DFT (r2SCAN) gives the (10$\bar{1}$1) ZrOsSi surface (P$\bar{6}$2m, no. 189) a surface energy of 2.5 J/m².
DFT (r2SCAN) gives the (11$\bar{1}$) CuGa$_{5}$Se$_{8}$ surface (C2, no. 5) (remark: may be polar) a surface energy of 0.5 J/m².
DFT (LDA) predicts that the (11$\bar{2}$0) ScWSi surface (P$\bar{6}$2m, no. 189) has a surface energy of 2.4 J/m².
DFT (r2SCAN) predicts that the (010) ZrTi$_{2}$S surface (Cmcm, no. 63) has a surface energy of 1.8 J/m².
r²SCAN+rVV10 predicts that the (001) Cu$_{2}$HgSiTe$_{3}$Se surface (Cm, no. 8) has a surface energy of 0.4 J/m².
r²SCAN+rVV10 gives the (110) surface of L12 Pt3Sn (Pm-3m) a surface energy of 2.0 J/m².
DFT (r2SCAN) predicts that the (010) TiV$_{2}$C$_{2}$ surface (Immm, no. 71) has a surface energy of 2.4 J/m².
DFT (r2SCAN) gives the (100) ZrZnAl$_{2}$ surface (P4/mmm, no. 123) a surface energy of 1.8 J/m².
DFT (r2SCAN) gives the (11$\bar{2}$0) strontium titanium oxide surface (R$\bar{3}$, no. 148) a surface energy of 0.7 J/m².
DFT (r2SCAN) gives the (100) Pd$_{4}$Cu$_{3}$Si surface (I4/mmm, no. 139) a surface energy of 1.5 J/m².
DFT (r2SCAN) gives the (33-1) surface of Ni2GaS3 (Cc) a surface energy of 0.6 J/m².
r²SCAN+rVV10 gives the (10$\bar{1}$7) Mg$_{3}$MoO$_{6}$ surface (R3, no. 146) a surface energy of 1.3 J/m².
r²SCAN+rVV10 predicts that the (11$\bar{1}$) hafnium zirconate surface (P2$_{1}$, no. 4) has a surface energy of 1.6 J/m².
DFT (r2SCAN) predicts that the (0001) surface of Sc4P3Te (P63/mmc) has a surface energy of 1.0 J/m².
r²SCAN+rVV10 gives the (010) surface of HoAu3(NO2)4(NO3)16 (P-1) a surface energy of 0.2 J/m².
r²SCAN+rVV10 predicts that a (101) slab of Cu2HgSnTe2S2 (Fmm2) has a surface energy of 0.5 J/m².
DFT (r2SCAN) predicts that the (11-2) surface of La2ScGaO6 (P21/c) (remark: perhaps lowered by a distortion) has a surface energy of 1.2 J/m².
DFT (r2SCAN) gives the (102) Ca$_{2}$MgGe$_{2}$O$_{7}$ surface (P$\bar{4}$2$_{1}$m, no. 113) a surface energy of 1.0 J/m².
DFT (r2SCAN) gives the (01$\bar{1}$2) Rh$_{2}$AlGe$_{2}$ surface (P$\bar{3}$m1, no. 164) a surface energy of 1.4 J/m².
DFT (r2SCAN) gives the (211) UPt$_{2}$Zn$_{4}$ surface (P4$_{2}$/mnm, no. 136) a surface energy of 1.3 J/m².
DFT (r2SCAN) predicts that a (010)-oriented surface of Gd11BiAl20O48 (#22) has a surface energy of 1.9 J/m².
DFT (r2SCAN) gives the (021) Sc$_{3}$Se surface (Cmcm, no. 63) a surface energy of 1.1 J/m².
DFT (r2SCAN) gives the (201) Ta$_{2}$Nb$_{2}$C$_{3}$ surface (C2/m, no. 12) a surface energy of 2.4 J/m².
r²SCAN+rVV10 predicts that the (112) YZr$_{2}$N$_{3}$ surface (I4/mmm, no. 139) has a surface energy of 2.0 J/m².
DFT (r2SCAN) predicts that the (112) Ca$_{2}$Cu$_{2}$Ga surface (Immm, no. 71) has a surface energy of 0.9 J/m².
DFT (r2SCAN) predicts that the (101) ScMoSi surface (Pnma, no. 62) has a surface energy of 1.9 J/m².
DFT (r2SCAN) predicts that the (10$\bar{1}$) Li$_{3}$LaPd$_{2}$ surface (C2/m, no. 12) has a surface energy of 0.7 J/m².
DFT (r2SCAN) gives the (001) surface of Ni5B3 (I4/mcm) (no spin) a surface energy of 2.3 J/m².
DFT (r2SCAN) gives the (010) SrCa$_{2}$CdO$_{4}$ surface (Cmmm, no. 65) a surface energy of 0.7 J/m².
DFT (r2SCAN) predicts that the (01$\bar{1}$) Ni$_{3}$Pt$_{2}$ surface (P$\bar{1}$, no. 2) has a surface energy of 1.8 J/m².
DFT (r2SCAN) predicts that the (10$\bar{1}$2) Nb$_{4}$GaC$_{2}$ surface (P6$_{3}$/mmc, no. 194) has a surface energy of 2.6 J/m².
DFT (r2SCAN) gives the (021) Sr$_{2}$Ni$_{9}$Zn surface (Cmmm, no. 65) a surface energy of 1.5 J/m².